acetylacetone (enol) adsorbed on a free monolayer of MoSe2, coverage 0.66 per nm², intact
functional: r2SCAN+rVV10
nearest nonbonded approach of adsorbate H to surface Se: 2.99 Å